PET-OMAD-S (machine-learned potential) run on monoclinic Bi3SbS3 (P2_1/m, monoclinic) finished: enthalpy of formation = -0.2 eV/atom
DFT-r2SCAN run on orthorhombic SnSiO3 (Cmcm, orthorhombic) finished: enthalpy of formation = -2.0 eV/atom